Neutral Pt_i in Ir2Pt6GeSi7 in Pm (32-atom cell) was studied in HISS, where its density of electronic states g(E) within roughly 0.4 eV on either side of the Fermi level equals 0.136 states/eV per atom.

A neutral Ni vacancy in RhNiCu2 in R-3m (36-atom cell) was studied in r²SCAN, where its density of electronic states g(E) within roughly 0.4 eV on either side of the Fermi level equals 0.950 states/eV per atom, its degree of spin polarisation around EF equals -37.51 %, its total spin moment ms of the cell equals 7.362 μ_B and its highest spin moment of any atom equals 0.657 μ_B.

Within HSE, neutral Sc_Y in YScGe2 in Pmc21 (32-atom cell) is found to have a density of electronic states g(E) within roughly 0.4 eV on either side of the Fermi level of 0.379 states/eV per atom.

Within HSE12, a neutral Zr vacancy in ZrNb2N3 in R32 (48-atom cell) is found to have a density of electronic states g(E) within roughly 0.4 eV on either side of the Fermi level of 0.227 states/eV per atom.

Pt_Al in Ti2AlN in P63/mmc (5.56% Pt) was studied in rMS-RPBEl, where its density of electronic states g(E) within roughly 0.4 eV on either side of the Fermi level equals 0.430 states/eV per atom.

Ta in Im-3m was studied in optB88-vdW, where its density of electronic states g(E) within roughly 0.4 eV on either side of the Fermi level equals 1.390 states/eV per atom, its Hill-averaged shear modulus GH equals 57.21 GPa, its VRH Young's modulus equals 156.5 GPa, its elastic stiffness c11 equals 260.9 GPa, its elastic stiffness c12 equals 165.2 GPa and its elastic stiffness c44 equals 64.43 GPa. Experiment gives it a shear modulus of 69 GPa (0 K), a Young's modulus of 186 GPa (body-centered cubic, 298 K), a C11 of 260.9 GPa (single crystal, 300 K, adiabatic), a C12 of 154.46 GPa (cubic, single crystal, 298 K) and a C44 of 83 GPa (single crystal).

Neutral V_Sr in BaSrFe2O6 in P4/mmm (40-atom cell) was studied in r²SCAN, where its density of electronic states g(E) within roughly 0.4 eV on either side of the Fermi level equals 0.260 states/eV per atom, its degree of spin polarisation around EF equals -14.75 % and its highest spin moment of any atom equals 3.286 μ_B.

Ga_Zn in BaLaAu2Zn2 in P-3m1 (25% Ga) was studied in TM, where its density of electronic states g(E) within roughly 0.4 eV on either side of the Fermi level equals 0.764 states/eV per atom.

Within HSE, neutral Te_Mo (site 2 of 3) in Mo6MnTe6 in C2/m (26-atom cell) (remark: not the ground state) is found to have a density of electronic states g(E) within roughly 0.4 eV on either side of the Fermi level of 0.191 states/eV per atom, a degree of spin polarisation around EF of 12.11 %, a total spin moment ms of the cell of 8.005 μ_B and a highest spin moment of any atom of 4.582 μ_B.

Within TM, In2BiSbO4 in P2/m (remark: doubtful) is found to have a density of electronic states g(E) within roughly 0.4 eV on either side of the Fermi level of 0.174 states/eV per atom.

Pt_Ag in AgMnTiS4 in Imma (1 in 4) was studied in HSE, where its density of electronic states g(E) within roughly 0.4 eV on either side of the Fermi level equals 0.259 states/eV per atom, its total spin moment ms of the cell equals 0.018 μ_B and its highest spin moment of any atom equals 3.830 μ_B.

Within r2SCAN+rVV10, NiAg7Al8 in Pm-3m is found to have a density of electronic states g(E) within roughly 0.4 eV on either side of the Fermi level of 0.346 states/eV per atom.

Within r²SCAN, Sb_Ge in Ca5GaGe2 in I4/mcm (1 in 8) is found to have a density of electronic states g(E) within roughly 0.4 eV on either side of the Fermi level of 0.555 states/eV per atom.

Si_Al in ScCu4Al in F-43m (1 in 4) was studied in r2SCAN+SOC, where its density of electronic states g(E) within roughly 0.4 eV on either side of the Fermi level equals 0.261 states/eV per atom.

Sr5Ag2In in Fmmm was studied in r2SCAN+D4, where its density of electronic states g(E) within roughly 0.4 eV on either side of the Fermi level equals 0.729 states/eV per atom.

NaPd3Ge2 in Imma was studied in vdW-DF3-opt2, where its density of electronic states g(E) within roughly 0.4 eV on either side of the Fermi level equals 0.268 states/eV per atom.

Ca2CoNaN in P4/mmm was studied in r²SCAN, where its density of electronic states g(E) within roughly 0.4 eV on either side of the Fermi level equals 0.498 states/eV per atom.

Within r²SCAN, Pt5B2 in P-1 is found to have a density of electronic states g(E) within roughly 0.4 eV on either side of the Fermi level of 0.360 states/eV per atom.

Within LAK, a neutral Pd-on-Au antisite in PdAuO2 in P63/mmc (32-atom cell) is found to have a density of electronic states g(E) within roughly 0.4 eV on either side of the Fermi level of 0.555 states/eV per atom.

Neutral V_Y (site 2 of 2) in YNiB4 in I4/mmm (24-atom cell) was studied in GGA-PBEsol, where its density of electronic states g(E) within roughly 0.4 eV on either side of the Fermi level equals 0.258 states/eV per atom.

BaSrZn6In in P3m1 was studied in WC, where its density of electronic states g(E) within roughly 0.4 eV on either side of the Fermi level equals 0.494 states/eV per atom.

Within HSE, Ba2AuSn3 in Fmmm is found to have a density of electronic states g(E) within roughly 0.4 eV on either side of the Fermi level of 0.266 states/eV per atom.

Neutral Mg_Sc in MgSc2In in Fm-3m (32-atom cell) was studied in HSE, where its density of electronic states g(E) within roughly 0.4 eV on either side of the Fermi level equals 0.573 states/eV per atom.

WSnTe4 in P1 was studied in DFT-LDA, where its density of electronic states g(E) within roughly 0.4 eV on either side of the Fermi level equals 0.606 states/eV per atom.